| Formula | Symmetry | Theory | Shear modulus of elasticity [GPa] | Modulus of elasticity [GPa] |
|---|---|---|---|---|
| Al2V4CN | P-3m1, No. 164 | r2SCAN | 138 | 333 |